DFT results

With r2SCAN+rVV10, we obtain for AuCdCsS2 (space group Cccm, #66) a calculated energy gap of 2.5 eV. Experimentally, AuCdCsS2 (phase not stated) has a band gap of 3.0 eV.